{"formula": "Mg2 Te3 Zn1", "sg": "P-3m1", "xc": "PBEsol", "density ρ [g/cm3]": 5.545, "average distance from each atom to its closest neighbor [Å]": 2.896, "lattice parameter along the a axis [Å]": 4.112, "lattice parameter c [Å]": 10.16, "mean bond length between the Te site and its 6 nearest neighbours [Å]": 2.917}
{"formula": "Br5 Ca2 Cl1 In1 Tl1", "sg": "P1", "xc": "r²SCAN", "density ρ [g/cm3]": 4.046, "average distance from each atom to its closest neighbor [Å]": 2.908, "lattice parameter along the a axis [Å]": 7.765, "lattice parameter b [Å]": 7.802, "lattice parameter c [Å]": 7.803, "mean bond length between the Ca site and its 6 nearest neighbours [Å]": 2.859}
{"formula": "ordered NbS1.5Se0.5", "sg": "Pm", "xc": "r2SCAN+D3(BJ)", "density ρ [g/cm3]": 4.964, "average distance from each atom to its closest neighbor [Å]": 2.485, "lattice parameter along the a axis [Å]": 5.835, "lattice parameter b [Å]": 3.366, "lattice parameter c [Å]": 6.443, "β angle of the conventional unit cell [deg]": 107.4}
{"formula": "Ga1 La2 Pt1", "sg": "P4/mmm", "xc": "r²SCAN", "density ρ [g/cm3]": 8.765, "average distance from each atom to its closest neighbor [Å]": 3.191, "lattice parameter along the a axis [Å]": 3.697, "lattice parameter c [Å]": 7.522, "mean bond length between the Pt site and its 8 nearest neighbours [Å]": 3.160}
{"formula": "Al3 As3 Ga2 N1 P1", "sg": "Cm", "xc": "r²SCAN", "density ρ [g/cm3]": 4.166, "average distance from each atom to its closest neighbor [Å]": 2.224, "lattice parameter along the a axis [Å]": 12.61, "lattice parameter b [Å]": 3.834, "lattice parameter c [Å]": 9.349, "β angle of the conventional unit cell [deg]": 120.2}
{"formula": "Al1 B1 Ga2 Sb4", "sg": "I-42m", "xc": "r²SCAN", "density ρ [g/cm3]": 5.316, "average distance from each atom to its closest neighbor [Å]": 2.446, "lattice parameter along the a axis [Å]": 5.945, "lattice parameter c [Å]": 11.74, "average distance from the Sb site to the atoms in its nearest-neighbour shell [Å]": 2.321}
{"formula": "ordered BeS0.2Te0.8", "sg": "R3m", "xc": "HSE06", "density ρ [g/cm3]": 4.718, "average distance from each atom to its closest neighbor [Å]": 2.330, "lattice parameter along the a axis [Å]": 3.886, "lattice parameter c [Å]": 47.44, "mean bond length between the Be site and its 4 nearest neighbours [Å]": 2.379}
{"formula": "Hg2Zn2SeTe3", "sg": "P-4m2", "xc": "HSE06", "density ρ [g/cm3]": 6.776, "average distance from each atom to its closest neighbor [Å]": 2.676, "lattice parameter along the a axis [Å]": 4.411, "lattice parameter c [Å]": 12.51, "mean bond length between the Hg site and its 4 nearest neighbours [Å]": 2.811}
{"formula": "ordered In0.5Ga0.5P0.25Sb0.25As0.5", "sg": "Pm", "xc": "r²SCAN", "density ρ [g/cm3]": 5.295, "average distance from each atom to its closest neighbor [Å]": 2.509, "lattice parameter along the a axis [Å]": 5.973, "lattice parameter b [Å]": 4.212, "lattice parameter c [Å]": 8.372, "β angle of the conventional unit cell [deg]": 90.02}
{"formula": "La2 O2 S3 Sr2", "sg": "C2/m", "xc": "r²SCAN", "density ρ [g/cm3]": 4.233, "average distance from each atom to its closest neighbor [Å]": 2.483, "lattice parameter along the a axis [Å]": 13.65, "lattice parameter b [Å]": 4.140, "lattice parameter c [Å]": 10.56, "β angle of the conventional unit cell [deg]": 130.2}
{"formula": "γ′-trinickel aluminide", "sg": "Pm-3m", "case": "+1.2% (110) biaxial strain", "experiment": "unstrained Ni3Al (Pm-3m): density = 7.5 g/cm³", "xc": "r²SCAN", "density ρ [g/cm3]": 7.562, "average distance from each atom to its closest neighbor [Å]": 2.476, "minimum first-shell coordination distance d_min of Ni [Å]": 2.476, "largest Ni–ligand distance in the first coordination shell [Å]": 2.523, "strain perpendicular to the (110) plane [%]": -0.695}
{"formula": "ordered In1.5Ga0.5Te3", "sg": "R3", "xc": "r²SCAN", "density ρ [g/cm3]": 6.212, "average distance from each atom to its closest neighbor [Å]": 2.868, "lattice parameter along the a axis [Å]": 7.393, "lattice parameter c [Å]": 19.99, "mean bond length between the Te site and its 4 nearest neighbours [Å]": 2.962}